Simulation summary

[DFT-r2SCAN] Pd2B (Pnnm, orthorhombic): maximum first-shell bond length around boron = 2.137 Å
[DFT-r2SCAN] NaSbO3 (Cmcm, orthorhombic), +1% [010] uniaxial strain: electron effective mass m* = 0.45 m_e
[TPSSh] C10H8BrN3O2 (P21/m, monoclinic), biaxially strained by +2% in the (001) plane: theoretical bandgap = 3.22 eV
[MGGAC] LiVTe2 (P3m1, trigonal): density of electronic states g(E) within roughly 0.4 eV on either side of the Fermi level = 0.534 states/eV per atom
[DFT-HSE06] In3Au2Co2Sb3 (P3m1, trigonal): density of electronic states g(E) within roughly 0.2 eV on either side of the Fermi level = 0.370 states/eV per atom, polycrystalline shear modulus in the Voigt-Reuss-Hill approximation = 24.46 GPa, VRH-averaged elastic modulus E = 67.22 GPa, elastic stiffness c11 = 126.9 GPa, elastic stiffness c12 = 83.35 GPa, elastic stiffness c13 = 69.78 GPa
[DFT-PBEsol] InSbP2O8 (C2/m, monoclinic): reflectance R at λ = 589 nm = 15.37 %, index of refraction at 589 nm = 2.254, absorption index k at 589 nm = 0.254, index of refraction at 193 nm = 1.621, absorption index k at 193 nm = 0.855
[PET-OMat-S (machine-learned potential)] TaNbCo5Ni (P4/mmm, tetragonal): elastic stiffness c44 = 152.8 GPa, Poisson's ratio (Voigt–Reuss–Hill average) = 0.270, longitudinal sound velocity vl (polycrystalline) = 5.806 km/s, transverse acoustic velocity vT in polycrystalline form = 3.259 km/s, elastic-constant Debye temperature TD = 470.2 K
[DFT-PBEsol] Ba2HfTaO6 (P4/mmm, tetragonal): min. optical phonon freq. at Γ (imag. as negative) = 85.84 cm-1